monoclinic hafnium oxide, Os(Hf), charge +2, spin 1, about C1 symmetry, nucleus: Os with 7 O at 1.88 to 2.09 Å, part of the defect and with the most spin | DD-PBE0 on HSE06 geometries | Voronoi atomic spin population ρ: 1.336 electrons